Simulation summary

formula  symmetry  system  theory  remark  result
orthorhombic MoTeO₆  Pmn2₁  -1% biaxial strain in the (010) plane  rev-vdW-DF2  -  longest distance from Te to its first shell of neighbours 1.990 Å; strain normal to the (010) plane 1.232 %
orthorhombic GeSnSSe  Pmm2  -  DFT-PBE  -  formation energy -0.29 eV per atom
CdSnO2  P4/nmm  at 6 GPa  revPBE  -  density of states within about 0.2 eV of the Fermi level 0.186 states/eV per atom
Al2SeS  -  sheet  optB88-vdW  -  lowest optical phonon at the zone centre (negative if imaginary) 78.11 cm⁻¹
cubic MgZnIn₄O₈ (magnesium zinc indium oxide)  F4̄3m  -  mBJ  doubtful  hole mass (harmonic mean over directions) 2.071 m_e
orthorhombic LiInSn₂O₆ (lithium indium tin oxide)  Pmm2  -  DFT-PBEsol  -  electron effective mass 0.21 electron masses
orthorhombic MnZnO₂ (manganese zinc oxide)  Pmc2₁  -3% biaxial strain in the (001) plane, other dimensions held  optB88-vdW  doubtful  density of states within about 0.2 eV of the Fermi level 0.057 states/eV per atom; spin polarisation near the Fermi level 74.12 %
cubic Fe₃AlB (iron aluminum boride)  Pm3̄m  on the lattice of Fe3AlC  DFT-PBEsol  -  density of states within about 0.2 eV of the Fermi level 0.796 states/eV per atom; spin polarisation near the Fermi level -44.46 %; largest spin moment on one atom 1.364 μB
HfPtS4  P2/m  -1.5% uniaxial strain along [100]  HSE06@PBE  -  calculated band gap 1.23 eV
tetragonal Ti-Al-Cu compound Ti₂AlCu  P4mm  -  AM05  -  formation energy -0.23 eV per atom
tetragonal Al₄P₃As  P4̄m2  +2.25% biaxial strain in the (001) plane, other dimensions held  DFT-PBE  -  static dielectric constant 11.1
orthorhombic AlBN₂  Pmma  -  HSE06@PBE  -  calculated band gap 3.51 eV